First-principles data

DFT (LDA) predicts that a (001)-oriented K$_2$IrO$_4$ surface (C2/m, monoclinic) (11.6 Å film) has a work function Φ of 3.1 eV.
optB88-vdW gives a neutral Au vacancy in PtAuBi6 (C2/m) (32-atom cell) an electronic DOS in a window of about ±0.4 eV centered on the Fermi energy of 0.487 states/eV per atom.
PET-MAD-S 1.6 (machine-learned potential) gives a gallium atom occupying an aluminum lattice site (site 4 of 5) in La$_2$AgAl$_7$ (P4mm, tetragonal) (1 in 28) a substitutional energy of -0.2 eV.
hybrid DFT (HSE06) predicts that a (110)-oriented YGe$_3$ surface (Cmcm, orthorhombic) (7.8 Å film) has a work function Φ of 3.2 eV.